Calculations on the reaction Sn* + 4 F* + 4 Ga(NMe2)3(g) → Sn vacancy + Sn(NMe2)4(g) + 4 GaF(NMe2)2(g) at a top Sn atom (originally bonded to 6 F) on (001) SnF₄ surface (surface area of 1.65 nm² per cell) with rev-vdW-DF2//r²SCAN+rVV10 (remark: r2SCAN+rVV10 missed its lab check on which materials etch) yield an overall reaction energy per atom removed of 2.63 eV. Calculations on the reaction Zr* + 4 F* + 4 CH3OH(g) → Zr vacancy + Zr(OCH3)4(g) + 4 HF(g) at a top Zr atom (originally bonded to 6 F; already out on the surface, 6.4 Å from its lattice site) on fluorinated m-ZrO₂(-111) with 18.0 F/nm² (on a reconstructed surface, cell area 1.33 nm²) with r²SCAN+rVV10 (remark: this method missed its lab check on which materials etch; the surface has many rebuilt forms, and lower ones may exist; the surface is metastable, as it has a lower form) yield an overall reaction energy per atom removed of 4.46 eV. Calculations on the etch reaction ScF3(s) + DME(g) → ScF3(DME)(g) (DME = 1,2-dimethoxyethane) of ScF₃(s) (space group Pm-3m) with RPBE//r²SCAN+rVV10 (remark: only r2SCAN+rVV10 has a lab check's verdict) yield an overall reaction energy per atom removed of 1.27 eV. Calculations on the reaction Al* + 3 F* + 2 SiI4(g) → Al vacancy + AlFI2(g) + 2 SiFI3(g) at a top Al atom (originally bonded to 5 F) on α-AlF3(11-20) (1.39 nm² cell) with r²SCAN+rVV10 (remark: this method missed its lab check on which materials etch) yield an overall reaction energy per atom removed of 3.78 eV. With r²SCAN+rVV10, we obtain for the reaction In* + 3 F* + Hacnac(g) → In vacancy + InF2(acnac)(g) + HF(g) (acnac = 4-iminopent-2-en-2-olate) at a top In atom (originally bonded to 6 F) on (01-12) InF₃ surface (surface area of 1.17 nm² per cell) (remark: this method missed its lab check on which materials etch) an overall reaction energy per atom removed of 4.11 eV.